DFT results

At the RPBE level, diffusion of the pair of substitutional Cl and a vacancy on Al sites along the Σ3 (112)[1-10] symmetric tilt grain boundary in CsCl-type RhAl (remark: not checked against measurements) shows a segregation energy from the same defect in bulk RhAl (negative if bound) of -1.06 eV.